{"formula": "rhombohedral NbTiCoO6", "sg": "R3, rhombohedral", "case": "non-spin-polarized", "xc": "r2SCAN+U", "theoretical band gap [eV]": 2.6}